First-principles data

compound & case & method & remark & net s spin on the atom (in its PAW sphere) [electrons] & net p spin on the atom (in its PAW sphere) [electrons] & net d spin on the atom (in its PAW sphere) [electrons] \\
\hline
amorphous InGaZnO4 of low density (4.75 g/cm³) & In atom (neighbours O at 2.06, 2.07, 2.12, 2.19 and 2.19 Å; nearest metal Ga at 2.90 Å; 4.53 Å from the defect) at an O vacancy (charge +1; the missing O was bonded to 2 In and 1 Ga; nearest metals Ga at 1.7 Å, In at 2.0 Å, In at 2.3 Å, Ga at 3.3 Å and Zn at 3.8 Å) & HSE06 on r2SCAN geometries & a learned potential made the glass; this form is never the stable one in HSE06 & 0.002 & 0.001 & 0.000 \\